When cubic CaTiO3 [Pm-3m] (at 8 GPa) is calculated with PBEsol+U (remark: without LO-TO splitting), the top zone-centre optical mode is 695 cm⁻¹.
We ran DFT (PBE) on the indium tungsten oxide In2WO6 [P42/mnm, tetragonal] (-2% equibiaxial strain in (001)) and found that its strain energy is 9.165 meV/atom and its average in-plane stress (tensile positive) is -5.907 GPa.
When SrAl2TiO6 [R32] (at 5 GPa) is calculated with DFT (PBEsol), the theoretical min. direct gap is 2.002 eV.
We ran DFT (PBEsol) on hercynite (iron(II) aluminate) and found that its net magnetic moment μ is 0.00 μB per atom.